Computed values

monoclinic HfO$_{2}$ (P2$_{1}$/c, no. 14), complex formed by N incorporated on the O sublattice and Al incorporated on the Hf sublattice, charge -1, spin 1/2, on the O site with 3 Hf at a mean 2.08 Å, about C1 symmetry, nucleus: Hf with 6 O at 2.04 to 2.27 Å and 1 N at 2.20 Å, 2.2 Å from the atom with the most spin by hybrid DFT (HSE06) (remark: this charge is never the stable one; the isotropic part lacks core polarization) → isotropic ¹⁷⁷Hf hyperfine coupling a -23.9 MHz, axial ¹⁷⁷Hf hyperfine coupling b (A∥ = a + 2b) -0.73 MHz